rev-vdW-DF2 run on Ta((CH3)3CN)(CH3NCH2)(N(CH3)2)2 adsorbed on Si-terminated TaSi2(10-12) finished: smallest bond length between Ta of the adsorbate and Si of the surface = 2.87 Å, d_min(Ta_ads-Ta_surf) = 3.21 Å, smallest bond length between C of the adsorbate and Si of the surface = 1.93 Å, smallest bond length between N of the adsorbate and Ta of the surface = 2.30 Å, smallest bond length between N of the adsorbate and Si of the surface = 1.89 Å, largest Ta-N bond length inside the adsorbate = 2.38 Å
r2SCAN+rVV10 run on Ta(NtBu)(NEt2)3 adsorbed on bare Si(100), with buckled dimers (p(2×2)), coverage 0.42 per nm², intact (remark: at best metastable, as a reacted form is lower in r2SCAN+rVV10) finished: shortest Ta_ads–Si_surf bond distance = 2.92 Å, shortest N_ads–Si_surf bond distance = 1.88 Å, largest change in Ta-N bond length on adsorption = 0.351 Å, largest change in C-N bond length on adsorption = 0.052 Å, largest change in carbon-carbon bond length on adsorption = -0.010 Å